an O vacancy with 2 La in place of 2 Hf beside it near the interface of amorphous HfO2 on amorphous In2O3, 1.0 Å into the amorphous HfO2 from interface 1
functional: DFT-r2SCAN
remark: one site in one model; a metastable level in HSE06; the same calculation in HSE06 missed its lab check
(+2/+1) charge transition level above the a-In2O3 VBM: 0.84 eV
(+1/0) charge transition level above the a-In2O3 VBM: 0.26 eV